Y3HfZr2N6 (C2/m) by r2SCAN meta-GGA => ω_p 5.94 eV, root mean square (RMS) electron velocity on the Fermi surface 8.82 ×10⁵ m/s, interconnect figure of merit ρλ 12.7 ×10⁻¹⁶ Ω m², min. plasma freq. 5.77 eV, ħω_p (max) 6.26 eV, ρλ product along the best axis 11.7 ×10⁻¹⁶ Ω m²
AgPd4 (Immm, No. 71) by r2SCAN meta-GGA => ω_p 5.17 eV, root mean square (RMS) electron velocity on the Fermi surface 3.60 ×10⁵ m/s, interconnect figure of merit ρλ 9.46 ×10⁻¹⁶ Ω m², min. plasma freq. 4.57 eV, ħω_p (max) 5.76 eV, ρλ product along the best axis 7.21 ×10⁻¹⁶ Ω m²
Co6La12Sb (Im-3, No. 204) by r2SCAN meta-GGA => ω_p 1.92 eV, root mean square (RMS) electron velocity on the Fermi surface 2.54 ×10⁵ m/s, interconnect figure of merit ρλ 36.3 ×10⁻¹⁶ Ω m², transport spin polarisation 8 %
MgPd8Sb2 (Immm, No. 71) by r2SCAN meta-GGA => ω_p 4.42 eV, root mean square (RMS) electron velocity on the Fermi surface 6.60 ×10⁵ m/s, interconnect figure of merit ρλ 17.4 ×10⁻¹⁶ Ω m², min. plasma freq. 3.92 eV, ħω_p (max) 5.13 eV, ρλ product along the best axis 13.0 ×10⁻¹⁶ Ω m²
tetragonal molybdenum dioxide by r²SCAN+U => ω_p 2.18 eV, root mean square (RMS) electron velocity on the Fermi surface 4.70 ×10⁵ m/s, interconnect figure of merit ρλ 50.6 ×10⁻¹⁶ Ω m², min. plasma freq. 1.73 eV, ħω_p (max) 2.37 eV, ρλ product along the best axis 44.4 ×10⁻¹⁶ Ω m²
RhIr3 (I4/mmm) by r2SCAN meta-GGA => ω_p 8.95 eV, root mean square (RMS) electron velocity on the Fermi surface 6.81 ×10⁵ m/s, interconnect figure of merit ρλ 4.43 ×10⁻¹⁶ Ω m², min. plasma freq. 8.33 eV, ħω_p (max) 9.25 eV, ρλ product along the best axis 4.21 ×10⁻¹⁶ Ω m²
GeNdRh (Pnma, No. 62) by r2SCAN meta-GGA => ω_p 2.63 eV, root mean square (RMS) electron velocity on the Fermi surface 2.98 ×10⁵ m/s, interconnect figure of merit ρλ 23.0 ×10⁻¹⁶ Ω m², min. plasma freq. 2.41 eV, ħω_p (max) 2.87 eV, ρλ product along the best axis 21.2 ×10⁻¹⁶ Ω m²
Ba2O6RhZr (Fm-3m, No. 225) by r2SCAN meta-GGA => ω_p 1.78 eV, root mean square (RMS) electron velocity on the Fermi surface 2.04 ×10⁵ m/s, interconnect figure of merit ρλ 33.1 ×10⁻¹⁶ Ω m², transport spin polarisation -100 %
Al8Ca3Y (R3m, No. 160) by r2SCAN meta-GGA => ω_p 4.75 eV, root mean square (RMS) electron velocity on the Fermi surface 6.72 ×10⁵ m/s, interconnect figure of merit ρλ 15.0 ×10⁻¹⁶ Ω m², min. plasma freq. 4.46 eV, ħω_p (max) 4.88 eV, ρλ product along the best axis 14.3 ×10⁻¹⁶ Ω m²
Ba12Au6N (R-3) by r2SCAN meta-GGA => ω_p 1.36 eV, root mean square (RMS) electron velocity on the Fermi surface 2.10 ×10⁵ m/s, interconnect figure of merit ρλ 59.5 ×10⁻¹⁶ Ω m², min. plasma freq. 1.26 eV, ħω_p (max) 1.55 eV, ρλ product along the best axis 48.2 ×10⁻¹⁶ Ω m²
CuO6PtSr2 (P2_1/c, No. 14) by r²SCAN+U => ω_p 1.02 eV, root mean square (RMS) electron velocity on the Fermi surface 1.24 ×10⁵ m/s, interconnect figure of merit ρλ 64.1 ×10⁻¹⁶ Ω m², min. plasma freq. 0.91 eV, ħω_p (max) 1.11 eV, ρλ product along the best axis 55.2 ×10⁻¹⁶ Ω m²
Co2Fe3Ir (Cmmm, No. 65) by r2SCAN meta-GGA => ω_p 4.94 eV, root mean square (RMS) electron velocity on the Fermi surface 4.52 ×10⁵ m/s, interconnect figure of merit ρλ 11.6 ×10⁻¹⁶ Ω m², min. plasma freq. 4.37 eV, ħω_p (max) 5.29 eV, ρλ product along the best axis 10.7 ×10⁻¹⁶ Ω m²
Nd2Ir7 (R-3m) by r2SCAN meta-GGA => ω_p 2.99 eV, root mean square (RMS) electron velocity on the Fermi surface 2.68 ×10⁵ m/s, interconnect figure of merit ρλ 16.2 ×10⁻¹⁶ Ω m², min. plasma freq. 2.50 eV, ħω_p (max) 3.21 eV, ρλ product along the best axis 14.5 ×10⁻¹⁶ Ω m²
Ba3Pt8Zn (R3m, No. 160) by r2SCAN meta-GGA => ω_p 3.59 eV, root mean square (RMS) electron velocity on the Fermi surface 5.52 ×10⁵ m/s, interconnect figure of merit ρλ 21.8 ×10⁻¹⁶ Ω m², min. plasma freq. 3.50 eV, ħω_p (max) 3.63 eV, ρλ product along the best axis 21.2 ×10⁻¹⁶ Ω m²
PdAg (P-6m2) by r2SCAN meta-GGA => ω_p 6.43 eV, root mean square (RMS) electron velocity on the Fermi surface 6.99 ×10⁵ m/s, interconnect figure of merit ρλ 9.32 ×10⁻¹⁶ Ω m², min. plasma freq. 6.05 eV, ħω_p (max) 6.61 eV, ρλ product along the best axis 8.09 ×10⁻¹⁶ Ω m²
Mg4Pd2Y (P4_2/mnm, No. 136) by r2SCAN meta-GGA => ω_p 4.37 eV, root mean square (RMS) electron velocity on the Fermi surface 5.43 ×10⁵ m/s, interconnect figure of merit ρλ 15.1 ×10⁻¹⁶ Ω m², min. plasma freq. 4.24 eV, ħω_p (max) 4.64 eV, ρλ product along the best axis 15.1 ×10⁻¹⁶ Ω m²
LaY2Co2 (C2/c) by r2SCAN meta-GGA => ω_p 2.32 eV, root mean square (RMS) electron velocity on the Fermi surface 2.34 ×10⁵ m/s, interconnect figure of merit ρλ 23.5 ×10⁻¹⁶ Ω m², min. plasma freq. 1.72 eV, ħω_p (max) 2.95 eV, ρλ product along the best axis 15.7 ×10⁻¹⁶ Ω m²
Co2InLa6 (Immm, No. 71) by r2SCAN meta-GGA => ω_p 1.73 eV, root mean square (RMS) electron velocity on the Fermi surface 1.70 ×10⁵ m/s, interconnect figure of merit ρλ 31.7 ×10⁻¹⁶ Ω m², min. plasma freq. 1.63 eV, ħω_p (max) 1.86 eV, ρλ product along the best axis 28.6 ×10⁻¹⁶ Ω m²
As4Pd3PtSr2 (P-4m2, No. 115) by r2SCAN meta-GGA => ω_p 4.10 eV, root mean square (RMS) electron velocity on the Fermi surface 5.18 ×10⁵ m/s, interconnect figure of merit ρλ 17.6 ×10⁻¹⁶ Ω m², min. plasma freq. 1.77 eV, ħω_p (max) 4.86 eV, ρλ product along the best axis 12.7 ×10⁻¹⁶ Ω m²
BaPd5Sn3 (Cmcm) by r2SCAN meta-GGA => ω_p 3.13 eV, root mean square (RMS) electron velocity on the Fermi surface 4.57 ×10⁵ m/s, interconnect figure of merit ρλ 24.5 ×10⁻¹⁶ Ω m², min. plasma freq. 2.70 eV, ħω_p (max) 3.73 eV, ρλ product along the best axis 18.4 ×10⁻¹⁶ Ω m²
PdPt14Sn (Amm2, No. 38) by r2SCAN meta-GGA => ω_p 4.35 eV, root mean square (RMS) electron velocity on the Fermi surface 2.67 ×10⁵ m/s, interconnect figure of merit ρλ 8.10 ×10⁻¹⁶ Ω m², min. plasma freq. 2.45 eV, ħω_p (max) 5.06 eV, ρλ product along the best axis 6.32 ×10⁻¹⁶ Ω m²
MgCuSn (P-62m) by r2SCAN meta-GGA => ω_p 6.15 eV, root mean square (RMS) electron velocity on the Fermi surface 9.88 ×10⁵ m/s, interconnect figure of merit ρλ 13.6 ×10⁻¹⁶ Ω m², min. plasma freq. 4.87 eV, ħω_p (max) 8.13 eV, ρλ product along the best axis 8.61 ×10⁻¹⁶ Ω m²
AlMgPd4Sc2 (P4/mmm, No. 123) by r2SCAN meta-GGA => ω_p 5.85 eV, root mean square (RMS) electron velocity on the Fermi surface 6.45 ×10⁵ m/s, interconnect figure of merit ρλ 9.62 ×10⁻¹⁶ Ω m², min. plasma freq. 5.75 eV, ħω_p (max) 5.91 eV, ρλ product along the best axis 9.59 ×10⁻¹⁶ Ω m²
MgAu8 (I4/mmm) by r2SCAN meta-GGA => ω_p 7.36 eV, root mean square (RMS) electron velocity on the Fermi surface 11.2 ×10⁵ m/s, interconnect figure of merit ρλ 10.6 ×10⁻¹⁶ Ω m², min. plasma freq. 7.28 eV, ħω_p (max) 7.51 eV, ρλ product along the best axis 10.3 ×10⁻¹⁶ Ω m²
AgHf2Mn (P4/mmm, No. 123) by r2SCAN meta-GGA => ω_p 3.88 eV, root mean square (RMS) electron velocity on the Fermi surface 4.09 ×10⁵ m/s, interconnect figure of merit ρλ 14.9 ×10⁻¹⁶ Ω m², min. plasma freq. 3.81 eV, ħω_p (max) 3.91 eV, ρλ product along the best axis 14.8 ×10⁻¹⁶ Ω m²
CoNiPdS4 (Imma, No. 74) by r2SCAN meta-GGA => ω_p 3.17 eV, root mean square (RMS) electron velocity on the Fermi surface 4.07 ×10⁵ m/s, interconnect figure of merit ρλ 20.5 ×10⁻¹⁶ Ω m², min. plasma freq. 3.13 eV, ħω_p (max) 3.22 eV, ρλ product along the best axis 19.8 ×10⁻¹⁶ Ω m²
In2YZn2 (I4/mmm, No. 139) by r2SCAN meta-GGA => ω_p 4.61 eV, root mean square (RMS) electron velocity on the Fermi surface 9.05 ×10⁵ m/s, interconnect figure of merit ρλ 22.4 ×10⁻¹⁶ Ω m², min. plasma freq. 3.50 eV, ħω_p (max) 5.07 eV, ρλ product along the best axis 19.4 ×10⁻¹⁶ Ω m²
MnFe5Ge3 (P-31m) by r2SCAN meta-GGA => ω_p 2.90 eV, root mean square (RMS) electron velocity on the Fermi surface 2.56 ×10⁵ m/s, interconnect figure of merit ρλ 17.3 ×10⁻¹⁶ Ω m², min. plasma freq. 2.80 eV, ħω_p (max) 3.08 eV, ρλ product along the best axis 15.9 ×10⁻¹⁶ Ω m²
Hf4N2Pd (Cmcm, No. 63) by r2SCAN meta-GGA => ω_p 3.32 eV, root mean square (RMS) electron velocity on the Fermi surface 3.74 ×10⁵ m/s, interconnect figure of merit ρλ 17.7 ×10⁻¹⁶ Ω m², min. plasma freq. 2.06 eV, ħω_p (max) 4.29 eV, ρλ product along the best axis 11.0 ×10⁻¹⁶ Ω m²
PPdPr (P6_3/mmc, No. 194) by r2SCAN meta-GGA => ω_p 2.73 eV, root mean square (RMS) electron velocity on the Fermi surface 4.58 ×10⁵ m/s, interconnect figure of merit ρλ 34.8 ×10⁻¹⁶ Ω m², min. plasma freq. 1.47 eV, ħω_p (max) 3.17 eV, ρλ product along the best axis 27.2 ×10⁻¹⁶ Ω m²
Au12Sr2Zn5 (R-3m, No. 166) by r2SCAN meta-GGA => ω_p 5.05 eV, root mean square (RMS) electron velocity on the Fermi surface 7.52 ×10⁵ m/s, interconnect figure of merit ρλ 15.7 ×10⁻¹⁶ Ω m², min. plasma freq. 4.77 eV, ħω_p (max) 5.56 eV, ρλ product along the best axis 13.5 ×10⁻¹⁶ Ω m²
Ni3Zn22 (C2/m, No. 12) by r2SCAN meta-GGA => ω_p 5.84 eV, root mean square (RMS) electron velocity on the Fermi surface 10.5 ×10⁵ m/s, interconnect figure of merit ρλ 15.8 ×10⁻¹⁶ Ω m², min. plasma freq. 5.51 eV, ħω_p (max) 6.15 eV, ρλ product along the best axis 14.5 ×10⁻¹⁶ Ω m²